At the r2SCAN level, an N dangling bond (backed by two Si) with added H near the interface of SiO2 on Si3N4 (model 2) (0.9 Å into the amorphous Si3N4 from interface 2) (remark: one site in one model; shallow levels aren't counted; a lower structure may be missing) shows a charge state stable throughout the band gap of amorphous Si3N4 of 0.00 e.